At the r2SCAN+rVV10 level, MgSb2F12 [#2] shows a volume of 12.7 Å³/atom.
At the r2SCAN+rVV10 level, CuAg2AsSe4 [#82] (remark: has imaginary modes) shows a most imaginary phonon frequency of -18 cm-1.
According to r2SCAN+U, FeBF5 [#15] (remark: has imaginary modes) has a highest phonon frequency of 1147 cm-1 and a highest longitudinal phonon frequency at gamma of 1146 cm-1.
At the r2SCAN+U level, SnMn2PbO8 [#65] shows a mean phonon frequency (Pb) of 143 cm-1, a mean phonon frequency (Mn) of 316 cm-1, a mean phonon frequency (Sn) of 207 cm-1 and a mean phonon frequency (O) of 449 cm-1.
At the r²SCAN level, antiperovskite ZnMn3N shows a rms displacement along one axis at 0 K (Mn) of 0.042 Å, a rms displacement along one axis at 0 K (Zn) of 0.043 Å and a rms displacement along one axis at 0 K (N) of 0.050 Å.
At the r2SCAN+rVV10 level, UCs2O2Se2 [#12] (at T = 600 K) shows a lattice thermal conductivity of 0.73 W/(m K), an isotopically pure lattice thermal conductivity of 0.74 W/(m K), a lattice thermal conductivity in 100 nm grains of 0.64 W/(m K), a lattice thermal diffusivity of 0.53 mm²/s, an isochoric heat capacity of 1.38 MJ/(m³ K) and a heat capacity weighted anharmonic linewidth percent of frequency of 5.6.
According to r²SCAN, LaGeSbO6 [#149] has a highest polar longitudinal frequency of 721 cm-1.
At the r²SCAN level, Cu2Mg2Sr3P4 [#164] (remark: without LO-TO splitting) shows a highest zone-center phonon frequency of 346 cm-1.
According to r2SCAN+rVV10, Zn3TeSe2 [#9] (at T = 300 K) has a lattice thermal conductivity (a) of 12 W/(m K), a lattice thermal conductivity (b) of 10 W/(m K) and a lattice thermal conductivity (c) of 12 W/(m K).
At the r²SCAN level, HfMgO3 [#161] (at T = 300 K) shows a frequency below which heat is carried (50%) of 68 cm-1 and a frequency below which heat is carried (90%) of 126 cm-1.
At the r²SCAN level, Sn2Se3 [P-3m1] shows a superconducting temperature at other mu star (0.10) of 3.6 K and a superconducting temperature at other mu star (0.16) of 1.9 K.
At the PBEsol with spin–orbit coupling level, ordered IrGa0.5Al0.5 [#123] shows a resistivity at 300 K (a) of 10 μΩ cm and a resistivity at 300 K (c) of 12 μΩ cm.
According to r2SCAN+rVV10, Ba2YScS5 [Cmc21] (at 300 K) has a frequency below which heat is carried in 100 nm grains (50%) of 55 cm-1 and a frequency below which heat is carried in 100 nm grains (90%) of 261 cm-1.
At the r2SCAN+U level, K2Mn3V2O8(CO3) [P63/m] shows a rms displacement along one axis at 0 K (K) of 0.060 Å, a rms displacement along one axis at 0 K (Mn) of 0.045 Å, a rms displacement along one axis at 0 K (V) of 0.038 Å, a rms displacement along one axis at 0 K (C) of 0.053 Å and a rms displacement along one axis at 0 K (O) of 0.062 Å.
According to r2SCAN+U, InCr2VO6 [R3] (at 600 K) has a frequency below which heat is carried (50%) of 73 cm-1 and a frequency below which heat is carried (90%) of 217 cm-1.
According to r2SCAN with spin–orbit coupling, positive charge carriers (holes) in ordoñezite (ZnSb2O6) has a highest power factor over relaxation time (300 K) of 40 ×10¹⁰ W/(m K² s), a highest power factor over relaxation time (600 K) of 64 ×10¹⁰ W/(m K² s) and a highest power factor over relaxation time (900 K) of 70 ×10¹⁰ W/(m K² s).
At the HSE06 with spin–orbit coupling level, half-Heusler SnPdZr shows a undoped conductivity over relaxation time (300 K) of 1.9e-05 ×10¹⁸ per Ω m s, a undoped conductivity over relaxation time (600 K) of 0.025 ×10¹⁸ per Ω m s and a undoped conductivity over relaxation time (900 K) of 0.35 ×10¹⁸ per Ω m s.
According to r²SCAN, zinc-blende AlP (at T = 600 K) has a frequency below which heat is carried (50%) of 114 cm-1 and a frequency below which heat is carried (90%) of 212 cm-1.
According to r2SCAN+rVV10, Sn4TeSe2S [P2/m] (remark: has imaginary modes) has a most imaginary phonon frequency of -84 cm-1.
At the r²SCAN level, TlZnSO4Cl [#14] shows a computed band gap of 4.93 eV.
According to r2SCAN with spin–orbit coupling, positive charge carriers (holes) in MoLaO5 [#14] (remark: The holes are so heavy that they may hop rather than move in bands, which the calculation assumes) has a highest power factor over relaxation time (300 K) of 3.5 ×10¹⁰ W/(m K² s), a highest power factor over relaxation time (600 K) of 2.0 ×10¹⁰ W/(m K² s) and a highest power factor over relaxation time (900 K) of 1.4 ×10¹⁰ W/(m K² s).
At the r2SCAN+U level, MnKCs2F6 [#139] (remark: without LO-TO splitting) shows a highest zone-center phonon frequency of 544 cm-1.
According to HSE06 with spin–orbit coupling, positive charge carriers (holes) in hexagonal TiBaSe3 has a Seebeck coefficient at 900 K (doping 1e+18 per cm³) of -11 μV/K, a Seebeck coefficient at 900 K (doping 1e+19 per cm³) of -7 μV/K, a Seebeck coefficient at 900 K (doping 1e+20 per cm³) of 30 μV/K and a Seebeck coefficient at 900 K (doping 1e+21 per cm³) of 134 μV/K.
According to r2SCAN with spin–orbit coupling, positive charge carriers (holes) in Mg5Ca2Si8O22F2 [#12] has a Seebeck coefficient at 900 K (doping 1e+18 per cm³) of 776 μV/K, a Seebeck coefficient at 900 K (doping 1e+19 per cm³) of 578 μV/K, a Seebeck coefficient at 900 K (doping 1e+20 per cm³) of 380 μV/K and a Seebeck coefficient at 900 K (doping 1e+21 per cm³) of 182 μV/K.